Computed values

DFT-r2SCAN gives Rb3K2NpO6 in C2/m an average Rb Bader charge of 0.83 e, an average K Bader charge of 0.83 e, an average Np Bader charge of 2.86 e and an average O Bader charge of -1.17 e.

DFT-r2SCAN gives La2Mg3Ru2 in C2/m an average La Bader charge of 1.18 e, an average Mg Bader charge of 0.98 e and an average Ru Bader charge of -2.65 e.

DFT-r2SCAN gives Sr$_2$Pd$_3$AuGe$_4$ in P$\bar{4}$m2 an average Sr Bader charge of 1.42 e, an average Pd Bader charge of -0.70 e, an average Au Bader charge of -0.76 e and an average Ge Bader charge of 0.01 e.

DFT-r2SCAN gives Y3AgIn2 in P-3m1 an average Y Bader charge of 1.51 e, an average Ag Bader charge of -1.36 e and an average In Bader charge of -1.58 e.

DFT-r2SCAN gives ZrTi$_2$Rh$_3$ in P4/mmm an average Zr Bader charge of 1.36 e, an average Ti Bader charge of 1.49 e and an average Rh Bader charge of -1.45 e.

r2SCAN+rVV10 predicts that La6SbAs2P3 in C2/m has an average La Bader charge of 1.68 e, an average Sb Bader charge of -1.53 e, an average As Bader charge of -1.67 e and an average P Bader charge of -1.74 e.

r2SCAN+rVV10 gives Sr3Sn2As4 in C2/c an average Sr Bader charge of 1.46 e, an average Sn Bader charge of 0.41 e and an average As Bader charge of -1.30 e.

DFT-r2SCAN predicts that Au$_6$AlSn in C2/m has an average Au Bader charge of -0.47 e, an average Al Bader charge of 1.98 e and an average Sn Bader charge of 0.84 e.

r2SCAN+U gives A-site-ordered perovskite Cu3DyMn4O12 an average Dy Bader charge of 2.22 e, an average Cu Bader charge of 1.22 e, an average Mn Bader charge of 1.98 e and an average O Bader charge of -1.15 e.

DFT-r2SCAN predicts that RaTeO$_3$ in P2$_1$/m has an average Ra Bader charge of 1.70 e, an average Te Bader charge of 2.19 e and an average O Bader charge of -1.30 e.

r2SCAN+rVV10 predicts that (N$_2$H$_5$)$_2$(C$_2$N$_8$) in P$\bar{1}$ has an average C Bader charge of 1.05 e, an average H Bader charge of 0.49 e and an average N Bader charge of -0.58 e.

r2SCAN+U+rVV10 gives Hg$_3$MnBr$_8$ in R$\bar{3}$m an average Hg Bader charge of 0.77 e, an average Mn Bader charge of 1.36 e and an average Br Bader charge of -0.46 e.

DFT-r2SCAN gives Nb6RhPd in I4/mmm an average Nb Bader charge of 0.41 e, an average Rh Bader charge of -1.31 e and an average Pd Bader charge of -1.13 e.

r2SCAN+rVV10 gives BaGa$_2$As$_2$ in P2$_1$/c an average Ba Bader charge of 1.37 e, an average Ga Bader charge of 0.43 e and an average As Bader charge of -1.11 e.

r2SCAN+U predicts that Li5Cu(PO4)(P2O7) in P-1 has an average Li Bader charge of 0.91 e, an average Cu Bader charge of 1.25 e, an average P Bader charge of 3.87 e and an average O Bader charge of -1.58 e.

r2SCAN+U gives Mn$_4$Ta$_2$O$_9$ in Cc an average Mn Bader charge of 1.55 e, an average Ta Bader charge of 2.98 e and an average O Bader charge of -1.35 e.